Calculated properties

MoP (P-6m2), dissolved Ru, rich limits set by the pure elements or spontaneous vacancies, ignoring other compounds by RPBE on r2SCAN geometries (remark: not checked against measurements) => Q_int (equilibrium, Mo-rich, from the most stable site) 5.88 eV, Q_int (equilibrium, P-rich, from the most stable site) 7.13 eV